- AgZnSeH in R-3m, No. 166: PBEsol+D3(BJ) calculated bandgap 0.79 eV
- Ti<sub>5</sub>Pd in P4/mmm, No. 123, +0.8% uniaxial strain along [001]: r2SCAN electronic DOS in a window of about ±0.2 eV centered on the Fermi energy 1.135 states/eV per atom, strain energy 0.185 meV per atom, tension-positive uniaxial stress 0.681 GPa
- yttrium platinum borocarbide in I4/mmm, No. 139: r2SCAN volume per atom 12.8 Å^3/atom
- Ni2S3 in R-3: MACE-MPA-0 (machine-learned potential) Voigt–Reuss–Hill shear modulus 32.26 GPa, Hill Young's modulus E<sub>H</sub> 85.61 GPa, elastic constant C<sub>11</sub> 150.4 GPa, elastic constant C<sub>12</sub> 68.42 GPa, elastic constant C<sub>13</sub> 54.35 GPa, elastic constant C<sub>33</sub> 103.8 GPa
- CdPtAu<sub>6</sub> in I4/mmm, No. 139: r2SCAN K<sub>0</sub> 153 GPa
- BaPdS<sub>3</sub> in P6<sub>3</sub>/mmc, No. 194: HSE06 calculated minimum direct band gap 1.151 eV
- TlAuCdS2 in P2/c: LDA volume per atom 23.5 Å^3/atom
- PdZn in Pmmn, No. 59: HISS electronic DOS in a window of about ±0.2 eV centered on the Fermi energy 0.223 states/eV per atom, mean magnitude of the group velocity on the Fermi surface 11.74 10⁵ m/s
- α-arsenic, +2% uniaxial strain along [1-100], other dimensions held: r2SCAN+D3(BJ) strain energy 3.819 meV per atom, tension-positive uniaxial stress 2.888 GPa
- CaAg<sub>2</sub> in P6/mmm, No. 191: PBEsol electronic DOS in a window of about ±0.2 eV centered on the Fermi energy 0.358 states/eV per atom, mean magnitude of the group velocity on the Fermi surface 8.448 10⁵ m/s, Voigt–Reuss–Hill shear modulus 18.63 GPa, Hill Young's modulus E<sub>H</sub> 49.73 GPa, elastic constant C<sub>11</sub> 106.3 GPa, elastic constant C<sub>12</sub> 70.97 GPa
- Cu<sub>5</sub>Ge in R32, No. 155: r2SCAN softest optical mode frequency at q = 0 (negative if unstable) 106.0 cm-1
- VPdGa in P6<sub>3</sub>/mmc, No. 194: r2SCAN (remark: not the ground state; doubtful) volume per atom 14.2 Å^3/atom
- Ga<sub>3</sub>AlBAs<sub>5</sub> in R3m, No. 160: PBEsol K<sub>0</sub> 77 GPa
- TiFePtNi in P4mm, No. 99: r2SCAN volume per atom 13.6 Å^3/atom
- ScZr<sub>4</sub>In in Cmmm, No. 65: PBEsol K<sub>0</sub> 88 GPa
- Li<sub>2</sub>CaMgBr<sub>6</sub> in R3, No. 146: vdW-DF calculated minimum direct band gap 4.395 eV
- Sr2AlNbO6 in Fm-3m: HISS calculated minimum direct band gap 5.436 eV
- ordered Ge<sub>1.5</sub>Si<sub>1.5</sub>N<sub>4</sub> in C2, No. 5, on the lattice of Sn3Si3N8: PBEsol (remark: doubtful) m<sub>h</sub>* (harmonic average over directions) 1.428 m_e
- Ga<sub>2</sub>Se<sub>2</sub>Te in I4<sub>1</sub>md, No. 109, +1% biaxial strain in the (100) plane, other dimensions held: MS-PBEl effective mass of electrons 0.20 m_e
- delafossite silver indium oxide, -1% biaxial strain in the (11-20) plane: GAM strain energy 2.355 meV per atom, mean in-plane stress σ<sub>∥</sub> (positive = tensile) -2.200 GPa
- MgCuAlTe<sub>3</sub> in Cm, No. 8: PBEsol formation energy -0.44 eV per atom
- Sn3Pb3S2Te4 in Pm: PBEsol calculated density 7.227 g cm⁻³, ⟨d<sub>NN</sub>⟩ 2.946 Å, lattice parameter a 7.564 Å, unit-cell edge length b 4.378 Å, lattice parameter c 10.77 Å, β (conventional cell) 90.31 degrees
- SbAsTe<sub>3</sub> in P1, No. 1: LDA (remark: doubtful: the gap is so narrow that the bands may be crossed or inverted) calculated bandgap 0.12 eV
- Mo<sub>3</sub>Pt<sub>2</sub>Cu<sub>3</sub> in R32, No. 155: vdW-DF-cx electronic DOS in a window of about ±0.2 eV centered on the Fermi energy 0.556 states/eV per atom